{"compound": "HfPd5Al", "space_group": "P4/mmm", "method": "optB88-vdW", "bulk modulus B0 [GPa]": 157}
{"compound": "Ca₂GeO₄", "space_group": "Fddd, No. 70", "method": "SevenNet-0 (machine-learned potential)", "bulk modulus B0 [GPa]": 92}
{"compound": "CdHg4S5", "space_group": "Cm", "method": "PET-MAD-S 1.6 (machine-learned potential)", "bulk modulus B0 [GPa]": 55}
{"compound": "ordered ScSi₁.₅Ge₁.₅", "space_group": "C2/m, No. 12", "method": "r2SCAN", "bulk modulus B0 [GPa]": 91}
{"compound": "Al₂Ga₃N₃As₂", "space_group": "C2, No. 5", "method": "PET-OMat-S+D3(BJ) (machine-learned potential)", "bulk modulus B0 [GPa]": 120}
{"compound": "BaGe₇P₁₂", "space_group": "R3̄, No. 148", "method": "SG4", "bulk modulus B0 [GPa]": 45}
{"compound": "Mg₃RhPt₂In₃", "space_group": "P6̄2m, No. 189", "method": "PET-OMat-S (machine-learned potential)", "bulk modulus B0 [GPa]": 87}
{"compound": "Fe₃CoPt₄", "space_group": "P4/mmm, No. 123", "method": "PET-OMat-S (machine-learned potential)", "bulk modulus B0 [GPa]": 180}